formula, case, method, remark, thermochemical threshold energy at 0 K [eV]
gas-phase dissociative ionization e⁻ + ZrCpF → ZrCp⁺ + F + 2 e⁻, -, B2GP-PLYP-D3(BJ)//ωB97X-D3(BJ), not checked against measurements, 12.36
the gas-phase dissociative ionization e⁻ + ReO2(OMe) → ReO2 + OCH3⁺ (rearranged) + 2 e⁻, -, r2SCAN-D4//ωB97X-D3(BJ), not checked against measurements, 12.15
the gas-phase dissociative electron attachment e⁻ + CF3CF2CH3 → CH3CF2 + CF3⁻, "parent molecule: 1,1,1,2,2-pentafluoropropane", PBE0-D3(BJ)//ωB97X-D3(BJ), not checked against measurements, 2.34
the gas-phase ion-pair formation e⁻ + Si(nPr)F3 → Si(nPr)F2⁺ + F⁻ + e⁻, -, PBE0-D3(BJ)//ωB97X-D3(BJ), not checked against measurements, 10.73
loss of Cl⁻ from HfCl2(OH)2 on gas-phase electron attachment to leave neutral HfCl(OH)2, -, CCSD(T)//ωB97X-D3(BJ), not checked against measurements, 1.77
dissociative ionization of gaseous CH3Br into CH2Br + H⁺ + 2 e⁻ by electron impact, -, ωB97M-V//ωB97X-D3(BJ), -, 17.71
gas-phase dissociative electron attachment e⁻ + InMe(NHtBu) → In(NHtBu) + CH3⁻, -, PBE0-D3(BJ)//ωB97X-D3(BJ), not checked against measurements, 0.87
gas-phase reaction e + InH(OH) → OH⁺ + InH + 2e, -, ωB97M-V//ωB97X-D3(BJ), not checked against measurements, 15.39